{"compound": "Ca4La(11-20) slab", "space_group": "R-3m, no. 166", "system": "7.6-Å-thick slab", "method": "PBEsol", "electronic density of states near the Fermi level (within about 0.2 eV) [states/eV per atom]": 1.396}
{"compound": "Li3CeAs2", "space_group": "P-3m1", "method": "SCAN+rVV10", "magnetization M [μB/atom]": 0.17}